Calculated properties

Task: estimate the RPBE on rescaled PBEsol geometries result for the step along [010] on the (100) surface of Pt (space group Fm-3m) (unreconstructed, one layer high, from the vicinal (301) surface with terraces 5.9 Å wide) (remark: such dipoles came out smaller than the few measured ones).
Answer: electric dipole moment of one repeat length of step (positive for work function change ΔΦ < 0) 0.153 D

Q: What does RPBE give for an ordered alloy with Si substituting for 1 of 16 Cu atoms in copper (Cu) (space group Fm-3m) (Cu15Si, no net charge, symmetry Im-3m, stretched along [110], other stresses zero) (remark: not checked against measurements; earlier instabilities weren't tested)?
A: The ideal tensile strength (first maximum of the true stress) is 4.19 GPa, the engineering tensile strain at peak stress is 7.5 % and the relative change in theoretical tensile strength σ_th vs. the pure host is -5.5 %.

Q: What does optB88-vdW//rev-vdW-DF2 give for the reaction Ni(CH2CHCH2)(Cp)* → Ni(CH2CCH2)(Cp)* + H* on Si-terminated NiSi2(111) precovered with 5.2 I per nm² (supercell area of 1.15 nm²) (remark: the same calculation in rev-vdW-DF2 missed its lab check on clean surfaces' barriers)?
A: The reaction barrier measured from the adsorbed reactant is 1.12 eV.

Task: estimate the rev-vdW-DF2 result for Ru_Te point defect in suspended monolayer 2H-MoTe2 (remark: not checked against measurements).
Answer: neutral formation energy relative to hcp ruthenium and solid tellurium 3.49 eV

Task: estimate the harmonic transition-state theory on optB88-vdW//rev-vdW-DF2 result for H transfer from adsorbed CH2C(CH2)N to the Ni/Si-terminated NiSi(010) surface (unit cell with b < a < c) to give CH2C(CH)N* and H* (remark: the same calculation in rev-vdW-DF2 missed its lab check on barriers; the surface itself rearranges).
Answer: log10 of the forward rate constant in s⁻¹ at 200 °C 1.1, log10 of the forward rate constant in s⁻¹ at 300 °C 3.1, log10 of the forward rate constant in s⁻¹ at 400 °C 4.6 and log10 of the backward rate constant in site⁻¹ s⁻¹ at 300 °C and unit coverages 7.0

Task: estimate the r2SCAN result for C_O + H near the interface of amorphous SiO2 on amorphous InGaZnO4 (2.5 angstroms inside the InGaZnO4 (amorphous) from interface 2) (remark: one site in one model; a metastable level in HSE06; the glass itself may hold the carrier; includes a wider rearrangement of the stack; an unsure charge correction; the same calculation in HSE06 missed its lab check).
Answer: E_t − E_v (+4/+3), a-InGaZnO4 0.96 eV

Task: estimate the r2SCAN result for Re_Ti substitutional defect in amorphous TiSi (mean of the per-site values) (remark: not checked against measurements; a learned potential made the glass; some hops differ from the host atom's; sites were chosen for an easy hop of the host's atom).
Answer: binding energy to a neighboring Ti vacancy (positive = attractive) -0.24 eV and vacancy-mechanism activation energy referenced to Ti self-diffusion, ΔE_m − E_b with E_b positive for attraction 0.56 eV

Q: What does HSE06 give for Ge on Zr's site next to Hf on Zr's site in monoclinic ZrO2 (space group P21/c) (charge +1, spin 1/2, about C1 symmetry, nucleus: O with 1 Ge at 1.92 Å, 1 Hf at 2.26 Å and 2 Zr at 2.28 to 2.79 Å, 2.46 Å from the atom with the most spin)?
A: The principal component of A(¹⁷O) with the smallest absolute value is 0.08 MHz, the ¹⁷O HFC principal value A_ii (second largest in magnitude) is -0.21 MHz, the ¹⁷O principal hyperfine coupling constant (largest in magnitude) is -51.4 MHz and the core correction A_1c to the ¹⁷O Fermi-contact hyperfine coupling is 14.6 MHz.

Q: What does LDA give for polar orthorhombic (Pca21) ZrO2 with Lu on 6.25% of the cation sites and compensating vacancies on 1.56% of the O sites (ε = -2% (biaxial), (111) film, Zr30Lu2O63 SQS supercell, uniform P reversal, oxygen moving across the cation planes via a Pbcm structure) (remark: the same calculation in r2SCAN+rVV10 missed its lab check; real films switch at far lower fields)?
A: The intrinsic coercive field for forward switching, from the steepest slope of the energy path is 15.8 MV/cm and the backward intrinsic coercive field (maximum-slope estimate from the switching path) is 15.3 MV/cm.

Q: What does HSE06 give for W on In's site next to a vacancy of Ga in InGaZnO4 (space group P2/m) (with its cations ordered, on the In site with 6 O neighbours at a mean 2.19 Å, net spin 1 μB at charge +1 and 0 μB at charge 0, in a metastable form at charge +1) (remark: the same atoms are lower as another defect)?
A: The donor level (+/0) above E_v is 0.89 eV and the donor level (+/0) below E_c is 2.13 eV.

Q: What does PBEsol ΔSCF on HSE06 geometries give for an O atom (bonded to 4 Hf at 2.11 to 2.83 Å; 4.6 Å from the defect's centre; 5.9 Å into the amorphous HfO2 from the interface) at an O vacancy (charge +2; 5.1 Å into the amorphous HfO2 from the interface) in a stack of all-amorphous HfO2-on-Al2O3 stack (remark: atoms' shifts narrowly missed their lab check; one small model of the interface; includes a wider rearrangement of the stack)?
A: The O 1s chemical shift relative to the same atom in the absence of the defect is 0.32 eV, the initial-state O 1s binding energy shift relative to the same atom in the defect-free structure is 0.44 eV and the final-state contribution to the O 1s core-level shift relative to the same atom without the defect is -0.12 eV.

Q: What does r²SCAN on r²SCAN+rVV10 geometries give for reacted Hf(NMe2)4 (turned into C8H24ClHfN4 (with Cl from the slab, on Si)) on dimerized (100) surface of Si0.5Ge0.5 with (2×1) periodicity and one chlorine atom adsorbed on each dimer atom (at a coverage of 0.82/nm²) (remark: one random arrangement of the alloy; other products may be lower)?
A: The change in the vacuum energy level from the adsorbate-free to the adsorbate-covered surface is -0.75 eV.

Q: What does transition-state theory with Eckart tunneling on PBE0-D3(BJ)//ωB97X-D3(BJ) give for the gas-phase oxidative addition Rh(C2H4)2(acac) + GeH4 → RhH(C2H4)2(GeH3)(acac) (acac: acetylacetonate) (remark: the same calculation in ωB97M-V missed its lab check on rates; may be far slower at low pressure)?
A: The log10 rate constant (cm3 molecule-1 s-1, 100 °C, high-P limit) is -18.5, the log10 rate constant (cm3 molecule-1 s-1, 200 °C, high-P limit) is -17.5, the log10 rate constant (cm3 molecule-1 s-1, 300 °C, high-P limit) is -16.7 and the log10 rate constant (cm3 molecule-1 s-1, 400 °C, high-P limit) is -16.2.

Q: What does HISS give for the •Si≡N3 defect near the interface of Si3N4 on polar-face Al0.25Ga0.75N (1.0 Å into the amorphous Si3N4 from interface 2, the N face, (000-1), of Al0.25Ga0.75N against Si3N4, total charge 0, reaction: Si-H + HF → Si-F + H2) (remark: one path at one site in one model; not checked against measurements)?
A: The E(initial) w.r.t. isolated passivated site (q = 0) + gas-phase HF is -0.33 eV, the transition-state energy relative to the isolated neutral passivated site and gas-phase HF is 1.72 eV, the final-state energy minus the summed energies of the separate neutral passivated site and gas-phase HF molecule is -0.23 eV and the reaction energy from isolated reactants to isolated products is -1.31 eV.

Task: estimate the rev-vdW-DF2 result for a vertical stack of monolayer SnS2 (top) and polar monolayer CuInP2Se6 (bottom) (√3×√3 on 1×1, 30° twist, polar layer lattice-matched by strain, its polarization P directed toward SnS2, contact at its Cu-side surface) (remark: not checked against measurements; sensitive to the choice of valence shells).
Answer: interlayer adhesion energy 18.61 meV/Å^2 and interlayer spacing d (between the facing atomic planes) 3.060 angstrom

Task: estimate the PBE0-D3(BJ)/SMD//B3LYP-D4 result for the aqueous cleavage of the Si-N bond of Si(NH2)2(OH)-NHSiH3 (a cluster model of silicon nitride) by OH⁻ (2 further explicit waters, etchant at 1 mol/L, associative path) (remark: this method missed its lab check).
Answer: Gibbs free energy of the reactant complex relative to the separated reactants at 25 °C -8.0 kJ/mol, Gibbs free energy difference ΔG at 25 °C of transition state 1 (Si-O formation accompanied by H transfer) with respect to the sum of the isolated reactants 59.7 kJ/mol, G_rel of the intermediate (adduct, 25 °C, separated reactants as reference) 20.9 kJ/mol, ΔG(TS2, Si–N cleavage + 2 H transfers) vs. separated reactants at 25 °C 48.0 kJ/mol and relative Gibbs energy of the post-reaction complex (25 °C, separated reactants as zero) -30.6 kJ/mol

Task: estimate the DD-PBE0 on HSE06 geometries result for the Va_{Al}–Hf_{Al} center in alpha-aluminium oxide (space group R-3c) (charge +1, spin 3/2, about C1 symmetry, nucleus: Al with 6 O at 1.83 to 1.96 Å, 3.71 Å from the atom with the most spin) (remark: the ground state is unsure).
Answer: ²⁷Al quadrupolar coupling constant -3.05 MHz and Voronoi atomic spin population ρ -0.010 electrons

Task: estimate the RPBE//r²SCAN+rVV10 result for the ligand transfer F* + AlCl(CH3)2 → CH3* + AlFCl(CH3), which hands CH3 to a top Ti atom (originally bonded to 4 O and 2 F) on (101) facet of anatase TiO2, fluorinated with 10.3 F per nm² (1.16 nm² supercell) (remark: r2SCAN+rVV10 missed its lab check on barriers; a higher saddle may lie on the way; a more strongly bound state lies off this path; the path was followed in a higher electronic state).
Answer: overall activation energy with desorption included, taken as the largest climb from any state to a later one 1.04 eV

Q: What does rev-vdW-DF2//r²SCAN+rVV10 give for the reaction Ga(NH2)3* → Ga vacancy + Ga(NH2)3(g) at a top Ga atom (originally bonded to 5 F) on fivefold site of GaF3(01-12) (2.01 nm² supercell) (remark: not checked against measurements)?
A: The desorption energy (E_des) of the etch product is 5.35 eV.

Task: estimate the r²SCAN+rVV10 result for the reaction Si-N + CH3OH → Si-OCH3 + H-N of one molecule with one Si-N bond in amorphous Si2N2O (at one 1.75 Å bond picked as typical, with the attacked Si bonded to 1 O and 3 N, and the leaving N to 3 Si at angles of 87° and 134° to the bond, at the transition state) (remark: a learned potential made the glass; other bonds change too; the attacked bond doesn't fully break).
Answer: net Bader charge of the silicon atom under attack 3.14 e, net Bader charge on the departing N -2.13 e, Bader charge on the O atom of the molecule -1.29 e and Bader charge of the transferred hydrogen 0.54 e

Q: What does rev-vdW-DF2 give for O3 adsorbed on bare Ni(100) (coverage 1.04 per nm², intact) (remark: the same calculation in r2SCAN+rVV10 missed its lab check; at best metastable, as a reacted form is lower in r2SCAN+rVV10)?
A: The ΔE_ads (negative means binding) is -3.84 eV.

Q: What does HSE06 give for Cu_{La} in hexagonal lanthanum(III) oxide (charge +2, spin 1, about C1 symmetry, nucleus: La with 7 O at 2.29 to 2.69 Å, 2.67 Å from the atom with the most spin) (remark: a lower, rearranged state exists; the isotropic part lacks core polarization)?
A: The ¹³⁹La Fermi contact hyperfine coupling is -3.98 MHz and the ¹³⁹La dipolar hyperfine term A_dip (A∥ = A_iso + 2A_dip) is 16.0 MHz.

Q: What does rev-vdW-DF2 give for an ordered monolayer of the thiol C18H38S (R-SH → RS* + ½ H2, R = octadecyl) on Co(0001) (clean surface) (remark: not checked against measurements; a small difference, which magnifies errors)?
A: The reaction energy ΔE_r per molecule inserted into the monolayer (from 3.81 to 4.76 molecules/nm², negative if downhill) is -3.1 eV and the reaction energy ΔE_r per molecule inserted into the monolayer (from 4.76 to 5.44 molecules/nm², negative if downhill) is -3.2 eV.

Q: What does r²SCAN ΔSCF give for the Va_{O}–F_{O} center in cubic scandium(III) oxide (space group Ia-3) (charge -3, atom: F with 4 Sc at 2.15 to 2.53 Å and 5 O at 2.69 to 2.78 Å, part of the defect) (remark: such values missed their lab check, which had only other elements)?
A: The F 1s BE shift referenced to the fluorine-on-oxygen defect with charge +1 is -1.50 eV, the initial-state component of the F 1s XPS chemical shift, referenced to fluorine substituting for oxygen in the +1 charge state is -1.31 eV and the final-state component of the F 1s CLS (vs. F_O with q = +1) is -0.19 eV.

Task: estimate the LAK on r²SCAN geometries result for a Zn atom (bonded to 5 O at 1.99 to 2.13 Å) in amorphous gallium zinc oxide with an atomic Ga:Zn ratio of 1:2 (melt-quench model no. 3, without defects) (remark: such values missed their lab check; a learned potential made the glass).
Answer: ⁶⁷Zn quadrupolar coupling constant C_Q -10.6 MHz

Task: estimate the r2SCAN result for an O atom (bonded to 1 Ga and 3 Zn; 3.26 Å from the defect) at an O vacancy (charge +2; the missing O was bonded to 4 Zn; nearest metals Zn at 2.2 Å, Zn at 2.5 Å, Zn at 2.6 Å, Ga at 3.3 Å and Ga at 3.6 Å) in amorphous In-Ga-Zn oxide (In:Ga:Zn = 1:1:2) (remark: not checked against measurements; a learned potential made the glass; without the cell's charged background, about 0.2 eV higher per unit of positive charge; with the core hole its sign may differ).
Answer: initial-state O 1s core-level shift (CLS) from the mean O binding energy in the defect-free film 0.48 eV and initial-state O 1s core-level binding energy shift relative to the same atom in the defect-free structure 0.21 eV

Q: What does LAK on r²SCAN+rVV10 geometries give for 2H-stacked WSe2 (P63/mmc) in which chlorine substitutes for 2.08% of the selenium atoms (impurity density 6.7×10²⁰ cm⁻³) (bulk layered material, ordered neutral dopants, lattice constants fixed at pristine r2SCAN+rVV10 values, SOC neglected) (remark: the same calculation in HSE06 missed its lab check)?
A: The c-axis optical effective mass of the undoped host at the same electron density in the rigid-band approximation is 0.529 m_e and the basal-plane (⊥ c) electron conductivity mass of the pristine host under equivalent rigid-band n-type doping is 0.589 m_e.

Task: estimate the r2SCAN result for dissolved Pt in Nb2N (space group P-31m) (rich limits set by the pure elements or spontaneous vacancies, ignoring other compounds) (remark: this method missed its lab check).
Answer: equilibrium activation energy Q for diffusion via Nb vacancies in the Nb-rich limit, measured from its lowest-energy site 5.78 eV and Q (V_Nb mechanism, equilibrium, N-rich, from the most stable site) 4.20 eV

Task: estimate the rev-vdW-DF2 result for the band of the rock of CH3 bonded to Si (the highest in wavenumber of 3 such; 3 modes per cell) at the reacting site after the step SiHMe3 → SiMe3* + H* on bare (111)-oriented Ir (1.0 nm² surface cell) (remark: such values missed their lab check in r2SCAN+rVV10; the product may have lower forms).
Answer: intensity-weighted ⟨ν̃_harm⟩ 803 cm-1

Q: What does PBEsol on r²SCAN geometries give for Pd migration by the vacancy mechanism in ZrC (space group Fm-3m) (on C's site, paired with a vacancy of C, rich limits set by the pure elements or spontaneous vacancies, ignoring other compounds) (remark: the same calculation in r2SCAN missed its lab check; diffusion in real samples may be far faster)?
A: The activation energy for diffusion including vacancy formation in the zirconium-rich limit is 2.86 eV and the activation energy for diffusion including vacancy formation in the carbon-rich limit is 3.83 eV.

Task: estimate the r²SCAN + harmonic transition-state theory result for B_{i} diffusion in niobium trialuminide (NbAl3) (space group I4/mmm) (near-isotropic diffusion, value for the slowest direction) (remark: not checked against measurements).
Answer: log10 of the diffusion coefficient in m²/s at 100 °C -37.5, log10 of the diffusion coefficient in m²/s at 400 °C -23.0, log10 of the diffusion coefficient in m²/s at 800 °C -16.5, diffusion E_a (local Arrhenius slope, 400 °C) 2.33 eV and log10 of the diffusion pre-exponential factor D_0 (m²/s) at 400 °C -5.6

Task: estimate the HSE06-D3(BJ)//r²SCAN+rVV10 result for the etch step (*N)2(*NH)Si(CH3) + HF(g) + H2O(g) → (*N)2SiF(CH3)···*NH2 + H2O(g) (HF adding across the Si-N back bond (to *NH), with H2O as the proton's relay) on β-Si3N4(0001) with 6.0 NH2 and 6.0 NH per nm² (1.50 nm² cell) (remark: not checked against measurements; a better way to the gas may need less).
Answer: desorption energy of the gas-phase product 0.68 eV